Sr4As2O [I4/mmm] was studied in SevenNet-0 (machine-learned potential), where its cell volume per atom equals 28 Å^3/atom.